First-principles data

We ran r²SCAN+D3(BJ) on a (11-20)-oriented surface of Al2GaN2P in P3m1 (5.0 Å slab) and found that its surface energy γ is 1.29 J/m^2.
When Ag2Br6Rh in P-31m is calculated with r²SCAN+rVV10, the density of electronic states g(E) within roughly 0.4 eV on either side of the Fermi level is 0.784 states/eV per atom.
We ran r²SCAN+D3(BJ) on the neutral point defect Se(Te) in ordered SnSe1.5Te0.5 in Pm (vs. pure elements, 24 atoms/cell) and found that its formation energy is -0.56 eV.
When CaPd12Sn3 in P4/mmm is calculated with r²SCAN, the density of electronic states g(E) within roughly 0.4 eV on either side of the Fermi level is 0.495 states/eV per atom.
We ran GGA-PBEsol on GeIn4S3 in I4/mmm and found that its density of electronic states g(E) within roughly 0.2 eV on either side of the Fermi level is 0.256 states/eV per atom, its arithmetic mean of the Voigt and Reuss shear moduli is 35.13 GPa, its polycrystalline Young's modulus (Hill) is 89.92 GPa, its stiffness matrix element C11 is 131.1 GPa, its stiffness matrix element C12 is 36.41 GPa and its stiffness matrix element C13 is 36.73 GPa.
We ran r²SCAN on the (010) surface of BaCoO3 in Cmcm (9.6 Å film) and found that its ionization potential is 3.81 eV.
We ran OFR2 on Ti2W in P-3m1 and found that its density of electronic states g(E) within roughly 0.4 eV on either side of the Fermi level is 1.385 states/eV per atom.
We ran GGA-PBEsol on a neutral Ti-on-In antisite in Ti3InN2 in P63/mmc (48-atom cell) and found that its density of electronic states g(E) within roughly 0.4 eV on either side of the Fermi level is 0.544 states/eV per atom.